Within rev-vdW-DF2//r2SCAN+rVV10, the HF/α-Al2O3(0001) adsorption system (10.2 molecules nm⁻², initially clean surface) (1.37 nm² cell) (remark: a rebuilt layer, which a real surface needn't reach) is found to have a shift of the vacuum level from the unmodified surface, relative to the potential deep in the slab of 1.24 eV.